First-principles data

[SCAN] trigonal BaOsTeO6 (space group P312), neutral O interstitial (O_i), 27 atoms/cell: cell spin magnetic moment = 4 μ_B, maximum local spin moment = 1.696 μ_B
[DFT-PBEsol] rhombohedral Sc2InGaN4 (space group R3m), neutral Ga vacancy (V_Ga), 32 atoms/cell (remark: doubtful: the moment doesn't fit the electron count, so bands are partly filled on this k-mesh): cell spin magnetic moment = 1.503 μ_B, maximum local spin moment = 0.373 μ_B
[DFT (LDA)] NbOBr3 (space group P-421m), neutral Nb vacancy, 40-atom cell: cell spin magnetic moment = 1.001 μ_B, maximum local spin moment = 0.334 μ_B
[HISS] tetragonal CsRb2OsO4 (space group I-4m2), substitutional Rh impurity at the Os site (Rh_Os), 1-in-4 replacement: cell spin magnetic moment = 5 μ_B, maximum local spin moment = 1.625 μ_B
[DFT-r2SCAN] tetragonal InGaAl2N4 (space group I-4), neutral Ga vacancy (V_Ga), 32 atoms/cell (remark: doubtful: the cell, or its vacuum, may be too small for this result): cell spin magnetic moment = 0.999 μ_B, maximum local spin moment = 0.180 μ_B
[mTASK] vysotskite (PdS) (space group P42/m), Na substituting for Pd (site 1 of 3), 12.5% Na: cell spin magnetic moment = 1.03 μ_B, maximum local spin moment = 0.272 μ_B
[mBEEF] rhombohedral Zn7S4Se3 (space group R3m), substitutional P impurity at the S site (P_S) (site 1 of 4), 25% P doping (remark: doubtful): cell spin magnetic moment = 0.076 μ_B, maximum local spin moment = 0.033 μ_B
[optB88-vdW] trigonal Sn2Ge9Si (space group P3m1), substitutional In impurity at the Ge site (In_Ge) (site 7 of 9), 1-in-36 replacement (remark: doubtful): cell spin magnetic moment = 0.248 μ_B, maximum local spin moment = 0.016 μ_B
[DFT-PBEsol] rhombohedral LiLuS2 (space group R-3m), substitutional As impurity at the S site (As_S), 1-in-14 replacement: cell spin magnetic moment = 0.926 μ_B, maximum local spin moment = 0.339 μ_B
[DFT (LDA)] α-PbO2-type titania, substitutional Cu impurity at the Ti site (Cu_Ti), 25% Cu doping: cell spin magnetic moment = 0.913 μ_B, maximum local spin moment = 0.365 μ_B
[optB88-vdW] cubic barium disilicide (space group P4_332), substitutional Al impurity at the Si site (Al_Si), 1-in-32 replacement (remark: doubtful: the moment doesn't fit the electron count, so bands are partly filled on this k-mesh): cell spin magnetic moment = 0.877 μ_B, maximum local spin moment = 0.056 μ_B
[DFT-PBEsol] trigonal magnesium orthosilicate (space group P-3m1), substitutional Be impurity at the Si site (Be_Si), 1-in-6 replacement: cell spin magnetic moment = 2 μ_B, maximum local spin moment = 0.400 μ_B
[DFT-r2SCAN] tetragonal BaSr3S4 (space group P4/mmm), neutral Sr vacancy (V_Sr) (site 2 of 2), 32 atoms/cell (remark: doubtful: the moment doesn't fit the electron count, so bands are partly filled on this k-mesh): cell spin magnetic moment = 1.784 μ_B, maximum local spin moment = 0.252 μ_B
[DFT-PBEsol] trigonal BaAl2Ti2O8 (space group P-3), substitutional Si impurity at the Al site (Si_Al), 1-in-4 replacement: cell spin magnetic moment = 1 μ_B, maximum local spin moment = 0.472 μ_B
[DFT-PBEsol] Rb2PdF2Cl2 (space group Cmmm), Se substituting for Cl, 1 in 8: cell spin magnetic moment = 1 μ_B, maximum local spin moment = 0.393 μ_B
[DFT-PBEsol] orthorhombic Ca2Bi2O7 (space group Imma), substitutional Zr impurity at the Bi site (Zr_Bi) (site 1 of 2), 1-in-8 replacement: cell spin magnetic moment = 1 μ_B, maximum local spin moment = 0.219 μ_B
[DFT (LDA)] rhombohedral iron(III) oxide (space group R-3c), substitutional F impurity at the O site (F_O), 16.7% F doping (remark: doubtful: the cells may be in different spin or electronic states, so their differences needn't come from the stated change): cell spin magnetic moment = 16.32 μ_B
[DFT-PBEsol] beta-digallium triselenide, substitutional Co impurity at the Ga site (Co_Ga) (site 2 of 2), 1-in-12 replacement: cell spin magnetic moment = 2 μ_B, maximum local spin moment = 1.583 μ_B
[WC] cubic zinc telluride, substitutional vanadium impurity at the Zn site, 1-in-16 replacement: cell spin magnetic moment = 3 μ_B, maximum local spin moment = 2.940 μ_B
[BEEF-vdW] monoclinic RbSO2H (space group C2/m), neutral Rb vacancy (V_Rb) (10-fold site), 40 atoms/cell: cell spin magnetic moment = 1 μ_B, maximum local spin moment = 0.273 μ_B
[DFT-r2SCAN] BNbO4 (space group F-43m), P substituting for O, 1 in 16: cell spin magnetic moment = 1 μ_B, maximum local spin moment = 0.358 μ_B
[MGGAC] monoclinic indium disilicate (space group C2/m), substitutional Pd impurity at the In site (Pd_In), 1-in-6 replacement: cell spin magnetic moment = 1.006 μ_B, maximum local spin moment = 0.766 μ_B
[DFT-r2SCAN] rhombohedral MgZn6O7 (space group R3), neutral Zn vacancy (V_Zn) (site 1 of 2), 28 atoms/cell: cell spin magnetic moment = 2 μ_B, maximum local spin moment = 0.299 μ_B
[DFT-r2SCAN] rhombohedral IGZO (space group R3m), substitutional Nb impurity at the Zn site (Nb_Zn), 1-in-4 replacement (remark: doubtful: the moment doesn't fit the electron count, so bands are partly filled on this k-mesh): cell spin magnetic moment = 1.905 μ_B, maximum local spin moment = 1.065 μ_B
[DFT-HSE06] trigonal VMnGaC (space group P-3m1), neutral N at an interstitial site (N_i), 32 atoms/cell (remark: doubtful): cell spin magnetic moment = 23.66 μ_B
[HLE16] MgZn7O8 (space group Cm), neutral Zn vacancy (site 6 of 7), 32-atom cell: cell spin magnetic moment = 1.999 μ_B, maximum local spin moment = 0.498 μ_B
[DFT-PBEsol] MgTl2SnTe4 (space group I-42m), Sb substituting for Sn, 1 in 4 (remark: doubtful): cell spin magnetic moment = 0.490 μ_B, maximum local spin moment = 0.052 μ_B
[DD-r²SCANH] hexagonal lanthanum indate (space group P6_3/mmc), substitutional Ba impurity at the La site (Ba_La), 1-in-6 replacement: cell spin magnetic moment = 1 μ_B, maximum local spin moment = 0.118 μ_B
[DFT-PBEsol] tetragonal magnesium boron nitride (space group P4/mmm), substitutional Sb impurity at the Mg site (Sb_Mg) (5-fold site), 1-in-24 replacement (remark: doubtful): cell spin magnetic moment = 0.110 μ_B, maximum local spin moment = 0.003 μ_B
[DFT-PBEsol] akimotoite (magnesium metasilicate), substitutional Cu impurity at the Si site (Cu_Si), 1-in-8 replacement: cell spin magnetic moment = 1 μ_B, maximum local spin moment = 0.441 μ_B
[r²SCAN+rVV10] K5AuO2Te (space group P4/mmm), Pt substituting for Au, 1 in 4: cell spin magnetic moment = 1 μ_B, maximum local spin moment = 0.439 μ_B
[DFT-r2SCAN] TiSi2C3 (space group Cm), Bi substituting for Si (site 1 of 4), 1 in 16: cell spin magnetic moment = 1 μ_B, maximum local spin moment = 0.112 μ_B